| Crystal | Space group | Method | Result |
|---|---|---|---|
| TaNb₂Ru₅ | #55 | r2SCAN | average imaginary part of the interband relative permittivity (800–2500 nm) 41 |
| Rb₂LaCeO₄ | #10 | r2SCAN+U | Bader volume averaged over Rb sites 25.1 Å3; Bader volume averaged over La sites 19.4 Å3; Bader volume averaged over Ce sites 18.8 Å3; Bader volume averaged over O sites 16.8 Å3 |
| LaSc₃Al₄ | #51 | r2SCAN | unscreened Drude plasma energy 2.65 eV; minimum principal-axis bare plasma energy ħω_p,min 2.41 eV; first (lowest) plasmon energy 13.68 eV; −Re(ε)/Im(ε) at a wavelength of 633 nm 0.02; solar energy absorption of an opaque layer 43 %; T_vis of a 10 nm film 21 % |
| TiIrCu | #63 | r2SCAN | CIE L* 77; color coordinate a* 2; CIELAB b* -1; CIE 1976 a,b chroma 2 |